First-principles data

r2SCAN meta-GGA gives LuNiPb in P-62m (remark: has imaginary modes; without LO-TO splitting) a highest optical phonon frequency at Γ of 178 cm-1.

r2SCAN+rVV10 gives ZnC4N2H4I2 in P2_1/m (remark: without LO-TO splitting) a highest optical phonon frequency at Γ of 3185 cm-1.

r2SCAN meta-GGA predicts that RuAsP in Pmn21 (remark: without LO-TO splitting) has a highest optical phonon frequency at Γ of 449 cm-1.

r2SCAN+U predicts that MnInF3 in Pm-3m (remark: has imaginary modes; without LO-TO splitting) has a highest optical phonon frequency at Γ of 381 cm-1.

r2SCAN meta-GGA gives HfRuP in P-62m (remark: without LO-TO splitting) a highest optical phonon frequency at Γ of 363 cm-1.

r2SCAN meta-GGA predicts that åkermanite (Ca2MgSi2O7) (remark: without LO-TO splitting) has a highest optical phonon frequency at Γ of 1025 cm-1.

r2SCAN+rVV10 predicts that CrS6F2 in C2/m (remark: has imaginary modes; without LO-TO splitting) has a highest optical phonon frequency at Γ of 477 cm-1.

r2SCAN meta-GGA predicts that BaV2O6 in P2_1/c (remark: without LO-TO splitting) has a highest optical phonon frequency at Γ of 934 cm-1.

r2SCAN meta-GGA gives La6PtO12 in R-3 (remark: without LO-TO splitting) a highest optical phonon frequency at Γ of 612 cm-1.

r2SCAN+rVV10 predicts that NaSn(HPO4)F in Pnma (remark: without LO-TO splitting) has a highest optical phonon frequency at Γ of 3444 cm-1.

r2SCAN+U gives V(BF4)F in C2/c (remark: has imaginary modes; without LO-TO splitting) a highest optical phonon frequency at Γ of 1106 cm-1.

r2SCAN meta-GGA gives Cu2ZrIn in Fm-3m (remark: without LO-TO splitting) a highest optical phonon frequency at Γ of 192 cm-1.